r²SCAN+rVV10 run on In₃GaN₃Sb in P3m1 finished: formation enthalpy = -0.13 eV per atom